According to DFT-r2SCAN, CuGa2PdSr (space group I-4m2, no. 119) has an EFG V_zz (Ga) of 2.83 ×10²¹ V/m², an EFG asymmetry parameter η at the Ga site of 0.07, a magnitude of the Ga quadrupole coupling constant of 11.7 MHz and a highest ν_NQR(Ga) of 5.85 MHz.
At the DFT-r2SCAN level, Ni3Rh2Te8 (space group C2/m, no. 12) shows an average Bader charge of Ni of 0.12 e, an average Bader charge of Rh of -0.19 e and an average Bader charge of Te of 0.00 e.
At the r2SCAN+rVV10 level, HgGaPaCl6 (space group P-31c) shows a ΔE_hull of 150 meV atom⁻¹, a cohesive energy E_c of 3.60 eV atom⁻¹, a crystallographic density D_x of 3.86 g cm⁻³ and a heat of formation with spin-orbit effects included of -1.543 eV atom⁻¹.
According to DFT-HSE06, AuNaP2 (space group C2/c, no. 15) has a calculated VBM–CBM gap of 0.6 eV.
According to DFT-r2SCAN, AlPO4 (space group P21) has an average Bader charge of Al of 2.61 e, an average Bader charge of P of 3.95 e and an average Bader charge of O of -1.64 e.
According to DFT-r2SCAN, ordered Mg0.5Zn0.5In (space group P4/mmm, no. 123) has an average atomic basin volume of magnesium from Bader analysis of 7.2 Å3, an average atomic basin volume of zinc from Bader analysis of 21.7 Å3 and an average atomic basin volume of indium from Bader analysis of 27.9 Å3.
According to DFT-HSE06, O6PbRhTe (space group P-31c, no. 163) has a calculated direct band gap of 1.34 eV.
According to DFT-r2SCAN, NOSc4 (space group Imma, no. 74) has a ρλ along the worst axis of 21.4 ×10⁻¹⁶ Ω m² and a transport spin polarization of 10 %.